Simulation summary

compound & system & functional & closest Ru-C distance [Å] \\
\hline
gaseous Ru(C2H4)(CO)4⁻ & doublet, in loosely held pieces, anion of: tetracarbonyl(ethylene)ruthenium & ωB97X-D3(BJ) & 1.889 \\